PET-OMAD-S (machine-learned potential) gives Ca3Hg2P4 in C2/m a ΔH_f of -0.74 eV atom⁻¹. optB88-vdW gives Nb substituting for Ru in BaSrRu2O6 in I-42m (1 in 6) (remark: doubtful: it includes the strain energy of another functional's geometry) a substitution energy of -6.74 eV. DFT-r2SCAN gives Cd_{Al} in L21 TaCo2Al (1 in 8) an electronic density of states near the Fermi level (within about 0.4 eV) of 0.255 states/eV per atom, a net μ_spin per cell of 15 μ_B and a largest single-site spin moment (m_max) of 1.125 μ_B. DFT-PBEsol gives Sn2Ge2Si9C in Cm a shear sound speed (polycrystalline) of 3.730 km/s and a Debye characteristic temperature from elastic data of 452.5 K. DFT (LDA) gives a (1 1 0)-oriented surface of Mg8La in I4/mmm (20.3 Å film) a work function of 3.51 eV. DFT-r2SCAN predicts that ordered AlZrTe0.75Se0.25 in I4mm has an electronic density of states near the Fermi level (within about 0.4 eV) of 0.650 states/eV per atom and an energy of mixing ΔE_mix (reference states: AlZrTe and AlZrSe, both in space group P4/nmm) of 11.49 meV/atom. DFT-r2SCAN gives ordered Co2Si0.5Ge0.5 in Pmc2_1 an electronic density of states near the Fermi level (within about 0.4 eV) of 0.706 states/eV per atom, a spin polarisation in the vicinity of the Fermi level of -40.04 % and a largest single-site spin moment (m_max) of 1.140 μ_B. DFT-r2SCAN predicts that YZnIn2 in P4/mmm has an electronic density of states near the Fermi level (within about 0.4 eV) of 0.336 states/eV per atom. HSE06+D3(BJ) predicts that Li_{In} in InSiTe3 in P-31m (1 in 6) (remark: doubtful: it includes the strain energy of another functional's geometry) has a substitution energy of 0.73 eV. DFT-PBEsol predicts that a (1 0 1)-oriented surface of Ti3FeRh2 in P4/mmm (11.2 Å film) has a specific surface energy of 2.62 J/m². vdW-DF3-opt2 predicts that Ta_{Mo} (q = 0) (site 1 of 4) in TaMo4CN4 in P3m1 (40-atom cell, from the pure elements) (remark: doubtful: it includes the strain energy of another functional's geometry) has a defect formation energy of -1.88 eV. DFT-PBEsol gives Va_{Ir} (q = 0) in VWIr2 in P4/mmm (32-atom cell, from the pure elements) a defect formation energy of 3.78 eV.